First-principles data

We ran MACE-MPA-0 (machine-learned potential) on HfNb5AlN7 (I4mm) and found that its frequency of the lowest Γ-point optical mode (negative values denote imaginary frequencies) is -136.3 cm⁻¹.

We ran DFT-PBEsol on Cd₃Ag₃Mg₂ (P6̄m2) and found that its frequency of the lowest Γ-point optical mode (negative values denote imaginary frequencies) is 69.71 cm⁻¹.